Simulation summary

compound & space group & theory & volume [Å^3/atom] \\
\hline
Cd₂Mg₂STe₃ & Pmm2 & PBEsol0+SOC & 31 \\